Simulation summary

tetragonal Y₂PtTl (P4/mmm, tetragonal), ion: Pt, by: vacancy, directions: 1 by a learned potential (on structures that it relaxed and DFT didn't) -> MLIP migration energy for vacancy-mediated Pt diffusion along the most favorable pathway 1.05 eV
orthorhombic Ca₃Co₇Ni₂B₆ (Cmmm, orthorhombic) by r²SCAN -> magnetic moment 0.0 μ_B/atom
cubic Sr₂CuH₆ (Fm3̄m, cubic) by r²SCAN -> ΔH_f -0.4 eV/atom
orthorhombic MnCr₂WO₈ (Imm2, orthorhombic) by r2SCAN+U -> magnetic moment 0.0 μ_B/atom
cubic perovskite SrHfO₃ by HSE06 -> magnetic moment 0.0 μ_B/atom
tetragonal EuBeSiO₄ (I4̄, tetragonal) by r²SCAN -> ΔH_f -3.1 eV/atom
cubic YAu₃ (Pm3̄m, cubic) by PBE -> mass per unit volume 13.66 g/cm3, energy above the lowest-energy combination of other phases 170 meV atom⁻¹, energy of cohesion 3.89 eV/atom, N(E_F) 0.50 per eV per atom
monoclinic LaAsOSe₂ (P2₁/m, monoclinic) by G0W0 from r2SCAN -> min. E_g^dir (G0W0, r2SCAN start) 0.67 eV, G₀W₀/r²SCAN gap difference E_g(direct) − E_g(fundamental) 0.02 eV